{"compound": "Fe3Sn", "space_group": "#221", "method": "PET-OMat-S (machine-learned potential)", "frequency of the lowest Γ-point optical mode (negative values denote imaginary frequencies) [cm⁻¹]": 134.3}
{"compound": "WTaAl2", "space_group": "#156", "method": "PET-MAD-S 1.6 (machine-learned potential)", "frequency of the lowest Γ-point optical mode (negative values denote imaginary frequencies) [cm⁻¹]": -79.16}
{"compound": "Fe7CoPtNi5", "space_group": "#99", "method": "PET-OMat-S (machine-learned potential)", "frequency of the lowest Γ-point optical mode (negative values denote imaginary frequencies) [cm⁻¹]": 44.69}
{"compound": "ZrGe2Si3N8", "space_group": "#5", "method": "PBEsol", "frequency of the lowest Γ-point optical mode (negative values denote imaginary frequencies) [cm⁻¹]": 114.7, "average high-frequency dielectric constant": 5.994, "mean long-wavelength refractive index": 2.448}
{"compound": "cesium chloride", "space_group": "#221", "system": "under biaxial strain of -1.5% in the (110) plane", "method": "LDA", "frequency of the lowest Γ-point optical mode (negative values denote imaginary frequencies) [cm⁻¹]": 109.0, "average high-frequency dielectric constant": 3.199, "experiment": "unstrained CsCl (CsCl type, Pm-3m): electronic permittivity 2.6 (infrared reflectivity oscillator fit)"}
{"compound": "CuSe", "space_group": "P4/nmm", "system": "+2.4% biaxial strain in the (001) plane", "method": "PBE+D3(BJ)", "frequency of the lowest Γ-point optical mode (negative values denote imaginary frequencies) [cm⁻¹]": 97.23}
{"compound": "NaLiO2", "space_group": "#194", "method": "PBEsol", "frequency of the lowest Γ-point optical mode (negative values denote imaginary frequencies) [cm⁻¹]": 72.04}
{"compound": "rutile tin dioxide", "space_group": "#136", "system": "uniaxial strain ε = -1.5% along [001]", "method": "CHGNet 0.3.0+D3(BJ) (machine-learned potential)", "frequency of the lowest Γ-point optical mode (negative values denote imaginary frequencies) [cm⁻¹]": 77.90}